Simulation summary

monoclinic Zr2Ti3Ni2 (C2/m, monoclinic)
functional: r²SCAN
absorption of a small sphere in water (400 to 700 nm): 12 μm²/μm³
absorption of a small sphere in water (700 to 1350 nm): 4.2 μm²/μm³

tetragonal BaCuIn3 (I4mm, tetragonal)
functional: r²SCAN
absorption of a small sphere in water (400 to 700 nm): 16 μm²/μm³
absorption of a small sphere in water (700 to 1350 nm): 6.3 μm²/μm³

tetragonal ScHfZrRh (P4mm, tetragonal)
functional: r²SCAN
absorption of a small sphere in water (400 to 700 nm): 17 μm²/μm³
absorption of a small sphere in water (700 to 1350 nm): 5.0 μm²/μm³

NiAsSe (Pca21)
functional: r²SCAN
absorption of a small sphere in water (400 to 700 nm): 10 μm²/μm³
absorption of a small sphere in water (700 to 1350 nm): 5.8 μm²/μm³